Calculated properties

formula; system; method; remark; result
amorphous InGaZnO4 with 6.9 OH/nm²; "band of the Si-H stretch of SiH2 bonded to N and O (the higher in wavenumber of 2 such; one mode per cell) at the reacting site before the step O-H* + O-SiH2(NHtBu)* → (O)2SiH2* + tBuNH2 (earlier: SiH2(NHtBu)2 binds at O-H and loses NHtBu as tBuNH2), in-plane cell area of 1.2 nm²"; DFT (PBEsol); one small patch, and a learned potential made the glass; mean length of the bonds involved in the stretch 1.492 Å
a-Si3N4 surface (4.3 NH2 nm⁻², 4.3 NH nm⁻²); band of the antisymmetric N-H stretch of weakly hydrogen-bonded NH2 bonded to Hf and Si (one mode per cell) at the reacting site after the step N-H* + HfCl4 → N-HfCl3* + HCl, in-plane cell area of 1.2 nm²; r2SCAN+rVV10; "one small patch, and a learned potential made the glass; the product may have lower forms"; "mean length of the bonds involved in the stretch 1.016 Å; Cartesian IFC between the bonded atoms in the bond direction 40.1 eV/Å²; hydrogen-bonding distance r(H···N) 2.32 Å"
4H-SiC(0001) surface with each topmost Si atom terminated by one H; "band of the antisymmetric N-C stretch of CH3 bonded to N (mixed with the rock of CH3 bonded to N; 2 modes per cell) at the reacting site after the step Si-H* + Hf(NMe2)4 → Si-Hf(NMe2)3* + HNMe2, in-plane cell area of 1.0 nm²"; DFT (PBEsol); the product may have lower forms; mean length of the bonds involved in the stretch 1.446 Å
α-cristobalite SiO2(101) with a single-silanol density of 4.9 nm⁻²; "band of the Si-O stretch of O bonded to Si and Sn (mixed with the Sn-O stretch of O bonded to Si and Sn; one mode per cell) at the reacting site before the step Sn-O-H* + HfCl4 → Sn-O-HfCl3* + HCl (earlier: SnCl4 binds at O-H and loses Cl as HCl, then H2O replaces the grafted group's Cl with OH, releasing HCl (three times)), in-plane cell area of 1.6 nm²"; rev-vdW-DF2; -; mean length of the bonds involved in the stretch 1.620 Å
clean W(110) surface; "band of the W-O stretch of O bonded to Mo and W (mixed with the Mo-O stretch of O bonded to Mo and W; one mode per cell) at the reacting site after the step MoO2Cl2 → MoO2Cl* + Cl*, in-plane cell area of 1.1 nm²"; r2SCAN+rVV10; the product may have lower forms; "mean length of the bonds involved in the stretch 1.935 Å; Cartesian IFC between the bonded atoms in the bond direction 10.9 eV/Å²; band composition (share of the assigned motion) 56 %"
Ru(0001), with a quarter layer of O in hcp hollows (2×2); "band of the C-C stretch of CH bonded to two C and Ru (the 3rd highest in wavenumber of 4 such; one mode per cell) at the reacting site after the step RuCp2 → Ru(C5H5)* + C5H5*, 1.0 nm² cell"; rev-vdW-DF2; "another conformer than in r2SCAN+rVV10; the product may have lower forms"; mean length of the bonds involved in the stretch 1.435 Å
zincblende ZnS(110) surface with one H2S adsorbed per surface Zn atom and 1/3 of the molecules dissociated to SH + H; "band of the less bonded S-H stretch of hydrogen-bonded SH2 bonded to Zn (the higher in wavenumber of 2 such; one mode per cell) at the reacting site after the step S-H* + SiMe3(NMe2) → S-SiMe3* + HNMe2, in-plane cell area of 1.2 nm²"; rev-vdW-DF2; the product may have lower forms; mean length of the bonds involved in the stretch 1.372 Å
hydroxylated monoclinic HfO2(-111) slab carrying 2.3 bridging and 2.3 terminal OH groups per square nanometer; "band of the Hf-O stretch of OH bonded to Hf (mixed with the torsion of OH bonded to Hf; one mode per cell) at the reacting site before the step O-H* + GaEt3 → O-GaEt2* + C2H6, in-plane cell area of 1.3 nm²"; rev-vdW-DF2; -; mean length of the bonds involved in the stretch 2.050 Å
H/Si(100)-(2×1) at 1 ML coverage (one H on each dimerized Si); band of the antisymmetric C-H stretch of CH2 bonded to C and N (3 modes per cell) at the reacting site after the step Si-H* + Hf(NEt2)4 → Si-Hf(NEt2)3* + HNEt2, in-plane cell area of 1.2 nm²; DFT (PBEsol); the product may have lower forms; mean length of the bonds involved in the stretch 1.113 Å
clean Al(111) surface; band of the Al-Cl stretch of Cl bonded to Al (one mode per cell) at the reacting site after the step MoCl4* → MoCl3* + Cl* (earlier: MoCl5 dissociates at its bond to Cl), in-plane cell area of 1.1 nm²; r2SCAN+rVV10; the product may have lower forms; "mean length of the bonds involved in the stretch 2.110 Å; Cartesian IFC between the bonded atoms in the bond direction 13.7 eV/Å²"
hydroxyl-terminated α-Al2O3(0001) (15.3 μ-OH/nm²); band of the O-H stretch of OH bonded to two Al (one mode per cell) at the reacting site before the step O-SiMe3* + TiCl4 → O-TiCl3* + SiMe3Cl (earlier: SiMe3(NMe2) binds at O-H and loses NMe2 as HNMe2), in-plane cell area of 1.4 nm²; r2SCAN+rVV10; -; "mean length of the bonds involved in the stretch 0.961 Å; Cartesian IFC between the bonded atoms in the bond direction 49.0 eV/Å²"
bare Mo(110); band of the symmetric C-H stretch of CH2 bonded to C and Zn (one mode per cell) at the reacting site after the step ZnEt2 → ZnEt* + Et*, 1.1 nm² cell; DFT (PBEsol); the product may have lower forms; mean length of the bonds involved in the stretch 1.106 Å
TiN(111) with a full layer of O on the sites of the next N layer and H on one O in three; band of the O-H stretch of OH bonded to three Ti (one mode per cell) at the reacting site before the step O-H* + SiMe3(NMe2) → O-SiMe3* + HNMe2, in-plane cell area of 0.9 nm²; DFT (PBEsol); an idealized termination; mean length of the bonds involved in the stretch 0.972 Å